With HSE06 hybrid DFT, we obtain for a Be_Al center in AlN (charge 0, spin 1/2, about C3v symmetry, nucleus: Al with 4 N at 1.88 to 1.91 Å, 3.75 Å from the atom with the most spin, mean of 6 alike) a ²⁷Al nuclear quadrupole coupling constant (NQCC) of 2.66 MHz, an EFG asymmetry parameter η of 0.82 and a net spin within the atom's Voronoi cell of 0.000 electrons.